Computed values

A substitutional C impurity at the Si site complexed with a substitutional Hf impurity at the Si site in alpha-quartz SiO2 (q = 0) was studied in DFT-r2SCAN, where its Bader atomic charge at a single O site (distance to defect centre: 0.7 Å) equals -1.24 e, its Bader atomic charge at a single O site (distance to defect centre: 2.0 Å) equals -1.40 e, its Bader atomic charge at a single O site (distance to defect centre: 2.5 Å) equals -1.39 e, its average Bader charge of 2 O atoms 2.6 Å from the defect center equals -1.41 e, its Bader atomic charge at a single O site (distance to defect centre: 2.9 Å) equals -1.43 e and its Bader atomic charge at a single O site (distance to defect centre: 3.1 Å) equals -1.44 e. W on Hf's site next to interstitial O in monoclinic HfO2 (space group P21/c) (charge 0, atom: O with 1 W at 1.97 Å, 2 Hf at 2.22 to 2.28 Å and 4 O at 2.26 to 2.51 Å, part of the defect) was studied in DFT-r2SCAN, where its O Bader charge q (ground state) equals -1.16 e.